Simulation summary

r2SCAN run on rhombohedral MoP₄Si in R3m finished: heat of formation = -0.23 eV per atom
r2SCAN+D4 run on GeSiAs in R-3m finished: heat of formation = -0.01 eV per atom
r2SCAN run on trigonal ErMg₂S₃ in P3̄m1 finished: heat of formation = -1.79 eV per atom
r2SCAN run on InNbO2F in P4/mmm finished: heat of formation = -2.17 eV per atom
r2SCAN run on monoclinic BHf₂PtRh₅ in Cm finished: heat of formation = -0.81 eV per atom
r2SCAN run on cubic AgCu₇ in Fm3̄m finished: heat of formation = 0.07 eV per atom
r2SCAN run on AcHO in P4/nmm finished: heat of formation = -2.32 eV per atom
r2SCAN+rVV10 run on defect chalcopyrite mercury gallium selenide finished: heat of formation = -0.60 eV per atom
r2SCAN+U run on 2H-AgCoO2 in P63/mmc finished: heat of formation = -0.94 eV per atom
r2SCAN run on tetragonal GeS₄Zn₂ in I4̄ finished: heat of formation = -0.71 eV per atom
PBEsol run on tetragonal As₅Ge₃Ta₄ in P4̄2m finished: heat of formation = -0.39 eV per atom
r2SCAN run on NaSc3C in Pm-3m, no spin finished: heat of formation = -0.05 eV per atom
r2SCAN run on Mg4ZnO5 in I4/m finished: heat of formation = -2.69 eV per atom
r2SCAN+rVV10 run on rhombohedral S₄SnSr₃ in R3m finished: heat of formation = -2.00 eV per atom
r2SCAN run on cubic H₆HoMgRu in F4̄3m finished: heat of formation = -0.48 eV per atom
r2SCAN run on BaIrF6 in R-3 finished: heat of formation = -2.73 eV per atom
r2SCAN run on NiTiTe3 in R-3 finished: heat of formation = -0.49 eV per atom
r2SCAN run on cubic In₃PS₄ in I4̄3m finished: heat of formation = -0.32 eV per atom
r2SCAN+U run on CaV2O4 in P-1 finished: heat of formation = -2.78 eV per atom
r2SCAN run on rhombohedral F₆PbRa in R3̄ finished: heat of formation = -2.95 eV per atom
r2SCAN run on orthorhombic Be₆Fe₈OsSi₉ in Cmmm finished: heat of formation = -0.24 eV per atom
r2SCAN run on orthorhombic Li₄NO₇Ti₄ in Pmm2 finished: heat of formation = -2.70 eV per atom
r2SCAN run on rhombohedral CrGaSe₂ in R3̄m finished: heat of formation = -0.56 eV per atom
r2SCAN run on trigonal Al₂CN₂W in P3m1 finished: heat of formation = -0.80 eV per atom
r2SCAN+rVV10 run on tetragonal AsB₂Bi in P4̄m2 finished: heat of formation = 0.44 eV per atom
r2SCAN+U run on tetragonal Ge₉Li₄O₂₀ in I4₁/a finished: heat of formation = -1.99 eV per atom
PBEsol run on tetragonal GaHfIr₂ in I4/mmm finished: heat of formation = -0.80 eV per atom
r2SCAN+rVV10 run on orthorhombic AlBaP₃Sr₂ in Cmce finished: heat of formation = -1.24 eV per atom
r2SCAN run on cubic Al₆Ca₄Ge₆Li in Im3̄m finished: heat of formation = -0.30 eV per atom
HSE06+D3 run on Sn2SbS2I3 in Cmc21 finished: heat of formation = -0.42 eV per atom
r2SCAN run on HoMn6Ge6 in P6/mmm finished: heat of formation = -0.29 eV per atom
HSE06 run on orthorhombic Cu₂O₃Si in Cmcm finished: heat of formation = -1.65 eV per atom